We ran hybrid DFT (HSE06) on ZnHg5Te6 (space group I222) and found that its calculated E_gap is 0.00 eV.

When SrAgZn2Ga (space group Imm2, #44) is calculated with PET-OMAD-S (machine-learned potential), the heat of formation is -0.28 eV/atom.

When BaPbTe2 (space group R3m, #160) is calculated with DFT (PBEsol) (remark: without LO-TO splitting), the highest-frequency Γ mode without LO–TO splitting is 108 cm^-1.

When Zn4SeSPo2 (space group I-4, #82) (+3% uniaxial deformation along [110], cell otherwise fixed) is calculated with DFT (r2SCAN), the lowest zone-center optical phonon frequency (negative if imaginary) is 53.65 cm^-1.

We ran PET-OMat-S (machine-learned potential) on Ti5VAu2 (space group P-4m2) and found that its lowest zone-center optical phonon frequency (negative if imaginary) is 98.24 cm^-1.

We ran hybrid DFT (HSE06) on ZrMo3Se2Te6 (space group P3m1, #156) (remark: doubtful: it includes the strain energy of another functional's geometry) and found that its heat of formation is -0.55 eV/atom.

When MoNbCu3Al3 (space group P4mm, #99) is calculated with hybrid DFT (HSE06), the electronic density of states near the Fermi level (within about 0.2 eV) is 0.455 states/eV per atom.

When RbKTl2Cl4 (space group P2/m) is calculated with DFT (PBEsol), the mean atomic volume is 32.3 Å3/atom.

We ran r²SCAN+D3(BJ) on HfS3 (space group P2_1/m, #11) and found that its mean atomic volume is 20.2 Å3/atom.

We ran DFT (PBEsol) on In4Sb3Bi (space group P-43m) (+3% biaxial strain in the (001) plane) and found that its elastic strain energy is 9.530 meV per atom and its average in-plane stress (tensile positive) is 1.446 GPa.

When SrTiF6 (space group R-3m, #166) ((0001) biaxial strain, ε = -2.25%) is calculated with SOGGA, the calculated lowest direct bandgap is 4.407 eV.

We ran AM05 on CsMg4Bi3 (space group P4/mmm, #123) and found that its lowest zone-center optical phonon frequency (negative if imaginary) is 39.68 cm^-1.

We ran HSEsol+SOC on Ta2AuGa (space group Cmm2, #35) and found that its electronic density of states near the Fermi level (within about 0.2 eV) is 0.350 states/eV per atom and its average Fermi velocity is 5.317 10⁵ m/s.

When Cs2ScInBr6 (space group R-3, #148) is calculated with DFT (r2SCAN) (remark: without LO-TO splitting), the highest-frequency Γ mode without LO–TO splitting is 223 cm^-1.

When La4Se3SCl4 (space group Pm) (-1.2% biaxial strain in the (001) plane) is calculated with r²SCAN+D3(BJ), the average electronic part of the relative permittivity is 6.193 and the orientationally averaged refractive index in the long-wavelength limit is 2.489.

When CuGa2PSe2 (space group I-4m2, #119) is calculated with Hartree-Fock, the mean atomic volume is 23.6 Å3/atom.

When Sr2ZnO3 (space group Pnma, #62) is calculated with DFT (r2SCAN), the heat of formation is -2.54 eV/atom.

We ran BEEF-vdW on LaRu2SiGeN (space group I4mm, #107) and found that its mean atomic volume is 17.1 Å3/atom.

When Ca2Cl3F (space group Pmn2_1, #31) is calculated with DFT (r2SCAN), the heat of formation is -3.05 eV/atom.

We ran rev-vdW-DF2 on Ta4SiC (space group P2/m, #10) and found that its electronic density of states near the Fermi level (within about 0.4 eV) is 0.452 states/eV per atom.

We ran rev-vdW-DF2 on MgPt2Co (space group C2/m) and found that its magnetic moment is 0.52 μB/atom.

When MgZn3Se2Te2 (space group P3m1, #156) (external pressure of 6 GPa) is calculated with DFT (PBEsol), the mean atomic volume is 23.9 Å3/atom.

When TaSiP (space group P4/nmm, #129) is calculated with rev-vdW-DF2, the electronic density of states near the Fermi level (within about 0.2 eV) is 0.236 states/eV per atom.

When Ba2LaNbO6 (space group C2/m) (-1% uniaxial strain along [100]) is calculated with hybrid DFT (HSE06), the calculated E_gap is 4.62 eV.